ωB97M-V//PBE0-D3(BJ) predicts that the gas-phase reaction [GeEt2]2 → 2 GeEt2 (remark: not checked against measurements; unsure, as CCSD(T) disagrees) has an enthalpy of dissociation at 298 K of 136.9 kJ mol⁻¹, a ΔrG (298 K, 1 bar) of 79 kJ mol⁻¹, a ΔrG (500 K, 1 bar) of 37 kJ mol⁻¹ and a ΔrG (700 K, 1 bar) of -4 kJ mol⁻¹.

r2SCAN+rVV10 predicts that tetragonal (P42/nmc) HfO2 with Y on 12.5% of the cation sites and Nb on 12.5% of the cation sites (stress-free, one quasi-random Hf24Y4Nb4O64 cell) (remark: the tetragonal cell is distorted, and is tetragonal only on average) has a density of 9.345 g/cm^3 and an effective polar optical phonon frequency of 224 1/cm.